{"compound": "NixCa1−xNb2O6 (x = 0.5)", "space_group": "Pbcn", "system": "chemically disordered alloy", "method": "r2SCAN+U", "mean abs. μ_spin in Ni spheres [μB]": 1.72}
{"compound": "MnAl0.75Ir0.25", "space_group": "P4/mmm", "system": "random alloy", "method": "r2SCAN", "mean abs. μ_spin in Mn spheres [μB]": 3.46}
{"compound": "(FexPd1−x)2MnAl (x = 0.75)", "space_group": "I4mm", "system": "chemically disordered alloy", "method": "r2SCAN", "mean abs. μ_spin in Fe spheres [μB]": 2.58, "mean abs. μ_spin in Pd spheres [μB]": 0.06, "mean abs. μ_spin in Mn spheres [μB]": 3.46}
{"compound": "Fe0.5Mn0.5Pt", "space_group": "P4/mmm", "system": "random alloy", "method": "r2SCAN", "remark": "One of its two starts of the spins gave no result, and may have been far lower, so its energies are only upper limits", "mean abs. μ_spin in Fe spheres [μB]": 3.19, "mean abs. μ_spin in Mn spheres [μB]": 4.02}